Simulation summary

Q: What does r²SCAN give for an O vacancy near the interface of Al2SiO5 on GaN(0001) (1.1 Å into the amorphous Al2SiO5 from interface 2, the N face, (000-1), of GaN against Al2SiO5, at a site bonded to 2 Al + 1 Si) (remark: one site in one model; shallow levels aren't counted; a lower structure may be missing)?
A: The q(E$_F$ = E$_{VBM}$), GaN is 2 e and the q(E$_F$ = E$_{CBM}$), GaN is 0.00 e.

Q: What does r²SCAN give for V_N near the interfaces of Si$_3$N$_4$ on polar-terminated GaN (1.8 Å into the amorphous Si3N4 from interface 2, the N face, (000-1), of GaN against Si3N4, at a site bonded to 3 Si) (remark: one site in one model; shallow levels aren't counted)?
A: The q(E$_F$ = E$_{VBM}$), GaN is 3 e and the q(E$_F$ = E$_{CBM}$), GaN is -1 e.

Q: What does r²SCAN give for an N vacancy with added H near the interface of pseudomorphic Al0.25Ga0.75N on GaN(0001) (1.0 Å into the Al0.25Ga0.75N from interface 1, the Ga face, (0001), of GaN against Al0.25Ga0.75N) (remark: one site in one model; shallow levels aren't counted; the passivant doesn't stay bonded at the defect)?
A: The q(E$_F$ = E$_{VBM}$), GaN is 2 e and the q(E$_F$ = E$_{CBM}$), GaN is 0.00 e.